Computed values

| Crystal | Symmetry | Case | Functional | First-step weight loss due to F₂ release [%] |
|---|---|---|---|---|
| BeMnF6 | Cc | species: F2, start: crystal | r2SCAN+U | 10.7 |
| trigonal MnTi₂F₉ | No. 164 | - | DFT (r2SCAN) | 5.9 |